Calculated properties

| compound | space group | case | theory | remark | result |
|---|---|---|---|---|---|
| the gas-phase dissociation BH2F → BH2 + F | - | - | CCSD(T)//ωB97X-D3(BJ) | not checked against measurements | bond dissociation energy (BDE) at 0 K 7.27 eV |
| (111) face of silicon with one hydrogen atom chemisorbed on every outermost atom | - | reaction Si-H* + AlCl3 → Si-AlCl2* + HCl (ligand exchange on a hydrogen-ended surface), 1.15 nm² cell | HSE06-D3(BJ)//r2SCAN+rVV10 with a CCSD(T) cluster correction | not checked against measurements | ΔE_ads of the pre-reaction complex (negative when bound) -0.70 eV; ΔE from infinitely separated reactants to infinitely separated products 0.87 eV; pre-desorption reaction energy E_rxn (vs. separated reactants) 0.43 eV; desorption energy E_des of the gaseous product 0.44 eV |
| gas-phase dissociative ionization e⁻ + Te(tBu)F → TeF⁺ + tBu + 2 e⁻ | - | - | r2SCAN-D4//ωB97X-D3(BJ) | not checked against measurements | Eth (thermochemical, 0 K) 10.99 eV |
| Re | P63/mmc | copper impurity atoms dissolved | PBEsol on r2SCAN geometries | the same calculation in r2SCAN missed its lab check on differences between solutes | equilibrium activation energy for diffusion by the vacancy mechanism, relative to its most stable site 5.16 eV |
| pair of neutral Ga and Pd atoms in vacuum | - | lowest electronic state found, classical scattering by the repulsive part of the potential, Pd striking Ga at rest, by laboratory energy | scalar-relativistic r2SCAN | not checked against measurements | Sn(E = 253 eV) 520 eV Å²; Sn(E = 758 eV) 1000 eV Å²; Sn(E = 2526 eV) 1800 eV Å²; Sn(E = 7579 eV) 2920 eV Å² |
| amorphous-phase InGaZnO4 | - | O atom (bonded to 2 In and 2 Ga; 4.00 Å from the defect) at interstitial H (charge +1; as a hydroxyl; nearest metals Ga at 2.5 Å, In at 2.6 Å, In at 2.7 Å, In at 2.9 Å and Ga at 2.9 Å) | r2SCAN | such values missed their lab check; a learned potential made the glass; includes a lasting rearrangement of the glass | ¹⁷O QCC (C_Q) -1.63 MHz; asymmetry parameter of the nuclear quadrupole interaction 0.64 |
| bare monoclinic ZrO2(-111) | - | reaction HfCl3* → HfCl2* + Cl* (further dissociation; following HfCl4 → HfCl3* + Cl*; the grafted Hf is bonded to two O of the surface), 1.33 nm² cell | HSE06-D3(BJ)//r2SCAN+rVV10 | not checked against measurements | ΔE_rxn 0.59 eV; reaction energy for forming the product at the most favourable site found 0.37 eV |
| hydroxyl-terminated α-Al2O3(0001) at a bridging OH coverage of 15.3 nm⁻² | - | C atom (in C9H17N2Zr; bonded to 3 H and N; one of 4 alike) of the adsorbed product of the step O-H* + ZrCp(NMe2)3 → O-Zr(C5H5)(NMe2)2* + HNMe2, coverage 0.73 per nm² | r2SCAN+rVV10 | the product may have lower forms | distance from C to its nearest bonded H neighbour 1.09 angstrom; longest C–H bond 1.11 angstrom; d_C-N 1.44 angstrom; height above the topmost non-hydrogen atom of the adsorbate-free surface 3.0 angstrom |